At the DFT-HSE06 level, ZnHgSSe(110) surface (space group P222$_{1}$, No. 17) (12.2-Å-thick slab) shows a theoretical bandgap energy of 1.90 eV.
At the DFT-HSE06 level, Sc$_{5}$SeS$_{5}$(010) surface (space group P-1, No. 2) (16.4-Å-thick slab) shows a theoretical bandgap energy of 0.00 eV.
According to HISS+SOC, Al$_{5}$Ni$_{4}$Ta (space group P4/mmm, No. 123) has a theoretical bandgap energy of 0.00 eV.
In experiments on bulk Sc2Se3 (Fddd), the band gap is 2.13 eV. At the sX-LDA level, a 2D sheet of scandium(III) selenide (space group R-3m, No. 166) (2L) shows a theoretical bandgap energy of 2.03 eV.